Calculated properties

[DFT-r2SCAN] bcc Mo(110) after random deposition of 3.6 Cl atoms/nm² and subsequent annealing, mean of 2 samples, 112 Å² surface cell: mean Mo-Cl bond length between added atoms and the substrate = 2.56 Å